Computed values

## zb-AlN:Be,Zr with Be on 25% and Zr on 25% of cation sites, stress-free, one quasi-random Al24Be12Zr12N48 cell
DFT (LDA) results
remark: the same calculation in HSE06 missed its lab check
theoretical band gap (counting any defect levels): 1.9 eV

## bare NiSi (010) substrate (Pnma axes, b < a, c), Al atom (bonded to C and 2 Cl, and to Si of the surface) of intact adsorbed AlMeCl2, coverage 0.89 per nm²
RPBE ΔSCF on r²SCAN+rVV10 geometries results
remark: its lab check passed, but had no case like this; the thin slab distorts; the surface is metastable, as it has a lower form; its calibration, in a metal, may not carry over; at best metastable, as a reacted form is lower
core-level Al 2p3/2 binding energy (from the Fermi level, calibrated to one measured line): 73.51 eV

## WCl5 on the GaN(0001) surface with 3/4 ML OH and 1/4 ML H2O on the top Ga atoms, coverage 0.95 per nm², intact
rev-vdW-DF2//r²SCAN+rVV10 results
remark: not checked against measurements; the slab has an unscreened polarization field; the surface is metastable, as it has a lower form; at best metastable, as a reacted form is lower in r2SCAN+rVV10; a bond of the surface opens
adsorption energy (negative if bound): -1.84 eV

## layered hexagonal Al0.75Sc0.25N co-doped with 4.17 cat% Ca and 4.17 cat% Hf, held flat, stress-free, one quasi-random Al32Sc12Hf2Ca2N48 cell
DFT-r2SCAN results
remark: not checked against measurements
energy relative to the wurtzite phase: 106.2 meV per formula unit